Computed values

Measurements on Ni3C (hexagonal, R-3c) find a formation enthalpy of 36 kJ/mol, or 0.0933 eV/atom (298 K). rhombohedral nickel carbide was studied in PET-OMat-S (machine-learned potential), where its formation energy equals 0.03 eV per atom.
Within SCAN, orthorhombic NaCuIn2Se4 (space group Fmm2) is found to have a median energy of the optical transitions of 4.093 eV.
Cu2Li2MoO4 (space group C2/m) was studied in hybrid DFT (HSE06) (remark: doubtful), where its calculated smallest direct gap equals 0.439 eV.
rhombohedral carbonyl sulfide (COS) (space group R3m) (+2% biaxial strain in the (10-10) plane, other dimensions held) was studied in DFT-LDA, where its energy relative to the unstrained cell equals 0.794 meV/atom and its mean in-plane stress, positive in tension equals 0.597 GPa.
Within r2SCAN+D3(BJ), monoclinic In2Se5 (space group Cc) is found to have a hole mass (harmonic mean over directions) of 1.430 m_e.
Within DFT (r2SCAN), Cd4Te3Se (space group P-43m) (+0.8% biaxial strain in the (001) plane) is found to have a hole mass (harmonic mean over directions) of 0.216 m_e, an energy relative to the unstrained cell of 0.432 meV/atom and a mean in-plane stress, positive in tension of 0.315 GPa.
monoclinic ordered Cd0.25Hg0.25Zn0.5Te (space group Pm) (+2.4% biaxial strain in the (001) plane) was studied in DFT (PBEsol), where its volume equals 31.9 Å³ per atom.
Within DFT (PBEsol), rhombohedral ordered PbS0.2Te0.8 (space group R-3m) is found to have a calculated smallest direct gap of 0.548 eV.
Within N12, monoclinic Co2Ru4Ni6Cu3 (space group C2/m) (-1.5% uniaxial strain along [010]) is found to have a magnetic moment of 0.12 μB per atom.
orthorhombic C4H11NO2S (space group Pmn21) was studied in rVV10, where its calculated smallest direct gap equals 5.907 eV.
Within PET-OMat-S (machine-learned potential), monoclinic ordered In0.5Ga0.5TaO4 (space group Cm) is found to have a volume of 13.8 Å³ per atom.
MoFe4Au (space group F-43m) (+2% biaxial strain in the (001) plane) was studied in PBEsol+DMFT, where its largest lasting moment of a d shell in the paramagnet equals 1.228 μB, its largest instantaneous moment of a d shell equals 2.108 μB and its mass enhancement of the quasiparticles equals 2.889.
monoclinic Ga3Al2N4Sb (space group Cm) was studied in DFT (PBEsol), where its density of states within about 0.2 eV of the Fermi level equals 0.157 states/eV per atom.
MoNi5Al4 (space group P4/mmm) (+1.5% biaxial strain in the (001) plane) was studied in MVS, where its density of states within about 0.2 eV of the Fermi level equals 0.627 states/eV per atom.
rhombohedral PbZnTe2 (space group R3m) (+1% biaxial strain in the (0001) plane) was studied in DFT-LDA (remark: without LO-TO splitting), where its highest zone-center phonon equals 208 cm⁻¹.
Within DFT (PBEsol), monoclinic Na2ScBiSe2S2 (space group P2/m) (+1.5% biaxial strain in the (001) plane) is found to have a hole mass (harmonic mean over directions) of 0.391 m_e, a median energy of the optical transitions of 4.006 eV, an energy relative to the unstrained cell of 3.119 meV/atom and a mean in-plane stress, positive in tension of 1.502 GPa.
Within DFT-LDA, tetragonal SrCuBi (space group P4/nmm) is found to have a lowest optical phonon at the zone centre (negative if imaginary) of 34.34 cm⁻¹.
Within r2SCAN+rVV10, Ti3Ni2Si3Ge (space group Cm) (on the lattice of Hf3Ni2Si3Ge) is found to have a density of states within about 0.2 eV of the Fermi level of 0.548 states/eV per atom.
Within PBEsol+D3(BJ), cubic NaSrHgBi (space group F-43m) (-1.5% biaxial strain in the (001) plane) is found to have a calculated band gap of 0.28 eV.
Within PET-OMAD-S (machine-learned potential), WIrCu4 (space group F-43m) (remark: without LO-TO splitting) is found to have a highest zone-center phonon of 425 cm⁻¹.
Within DFT (PBEsol), Sc2AlGaN4 (space group Pm) (at 20 GPa) is found to have a lattice constant a of 6.052 Å, a lattice constant b of 3.321 Å, a lattice constant c of 8.572 Å, a density of 4.677 g/cm³, a mean distance to the nearest neighbour of 1.910 Å and a shortest distance from N to its first shell of neighbours of 1.852 Å.
Within BEEF-vdW, orthorhombic V5PtC2 (space group Immm) is found to have a volume of 11.6 Å³ per atom.
ω-titanium (+1.2% shear strain between [11-20] and [1-100]) was studied in rVV10, where its density of states within about 0.2 eV of the Fermi level equals 1.035 states/eV per atom and its mean Fermi velocity equals 2.156 10⁵ m/s.
Within DFT (r2SCAN), Hg5ZnS3Se3 (space group P3m1) is found to have a volume of 26.7 Å³ per atom.